{"formula": "TiTa2W2Mo4", "sg": "C2/m", "case": "(100) surface, 12.8 Å film", "xc": "PET-OMAD-S (machine-learned potential)", "E_surf [J/m^2]": 3.26}